Simulation summary

Within PET-OMat-S (machine-learned potential), tetragonal Fe4Co3Ni in #123 is found to have an elastic constant C44 of 117.1 GPa.

ZrN in P63/mmc (on the lattice of NbN) was studied in PET-OMat-S (machine-learned potential), where its elastic constant C44 equals 154.1 GPa, its νH equals 0.281, its isotropic aggregate VP equals 8.571 km/s, its polycrystalline transverse sound velocity equals 4.732 km/s and its Debye temperature from elastic constants equals 707.4 K. In experiments on unstrained ZrN (Fm-3m), the Poisson's ratio is 0.25 and the Debye temperature is 515 K (calorimetric).

tetragonal CoNi2Cu in #119 was studied in EAM (force field), where its elastic constant C44 equals 111.8 GPa, its νH equals 0.305, its isotropic aggregate VP equals 5.487 km/s, its polycrystalline transverse sound velocity equals 2.906 km/s and its Debye temperature from elastic constants equals 432.6 K.

Within GGA-PBEsol, rock-salt vanadium monocarbide is found to have an elastic constant C44 of 195.4 GPa, a νH of 0.221, an isotropic aggregate VP of 10.27 km/s, a polycrystalline transverse sound velocity of 6.147 km/s and a Debye temperature from elastic constants of 983.2 K. Measurements on VC (Fm-3m) find a Poisson's ratio of 0.22 (cubic).